Computed values

TaNb3Au [Cmmm]
functional: r2SCAN
mean separation ⟨d⟩ between niobium and its 14 closest neighbors: 3.042 angstrom

Ga₅P₃Sb₂ [I-4m2, No. 119]
functional: r2SCAN
elastic stiffness c13: 48.50 GPa
elastic stiffness c33: 113.1 GPa
elastic stiffness c44: 54.22 GPa
Poisson's ratio ν_H in the Hill approximation: 0.236
estimated Vickers hardness (empirical correlation): 6.765 GPa
polycrystalline longitudinal elastic wave velocity v_l: 5.168 km s⁻¹

HfScSi [Ima2, No. 46]
functional: PBEsol
Debye temperature (elastic): 375.6 K

AlZn₃ [Pm-3m, No. 221], in the unit cell of AlPd₃
functional: HISS
calculated band-gap energy: 0.00 eV